1. LaMg2Cu2 [C2/m]: r²SCAN absorption of a small sphere in water (400 to 700 nm) 24 μm²/μm³, absorption of a small sphere in water (700 to 1350 nm) 5.0 μm²/μm³
2. Ti2Y [Cmcm]: r²SCAN absorption of a small sphere in water (400 to 700 nm) 14 μm²/μm³, absorption of a small sphere in water (700 to 1350 nm) 4.4 μm²/μm³
3. Cl5La4Ru [C2/m]: r2SCAN+rVV10 absorption of a small sphere in water (400 to 700 nm) 7.9 μm²/μm³, absorption of a small sphere in water (700 to 1350 nm) 5.3 μm²/μm³
4. laitakarite (Bi4Se3): r2SCAN+rVV10 absorption of a small sphere in water (400 to 700 nm) 7.8 μm²/μm³, absorption of a small sphere in water (700 to 1350 nm) 3.5 μm²/μm³
5. CGaNbTa [P63mc]: r²SCAN absorption of a small sphere in water (400 to 700 nm) 11 μm²/μm³, absorption of a small sphere in water (700 to 1350 nm) 5.8 μm²/μm³
6. In3Y5 [P63/mcm]: r²SCAN absorption of a small sphere in water (400 to 700 nm) 25 μm²/μm³, absorption of a small sphere in water (700 to 1350 nm) 6.2 μm²/μm³
7. Cu3Ga4MgSr2 [P-4m2]: r²SCAN absorption of a small sphere in water (400 to 700 nm) 30 μm²/μm³, absorption of a small sphere in water (700 to 1350 nm) 4.0 μm²/μm³
8. Mo3NPt [Pm-3m]: r²SCAN absorption of a small sphere in water (400 to 700 nm) 12 μm²/μm³, absorption of a small sphere in water (700 to 1350 nm) 3.7 μm²/μm³
9. Mg2Pd5Zn [Pbam]: r²SCAN absorption of a small sphere in water (400 to 700 nm) 19 μm²/μm³, absorption of a small sphere in water (700 to 1350 nm) 4.6 μm²/μm³
10. AuMgPtSc [F-43m]: r²SCAN absorption of a small sphere in water (400 to 700 nm) 34 μm²/μm³, absorption of a small sphere in water (700 to 1350 nm) 1.9 μm²/μm³
11. PtRh2Sr6 [P-31m]: r²SCAN absorption of a small sphere in water (400 to 700 nm) 32 μm²/μm³, absorption of a small sphere in water (700 to 1350 nm) 8.4 μm²/μm³
12. AlCu6Mg5 [Immm]: r²SCAN absorption of a small sphere in water (400 to 700 nm) 11 μm²/μm³, absorption of a small sphere in water (700 to 1350 nm) 3.8 μm²/μm³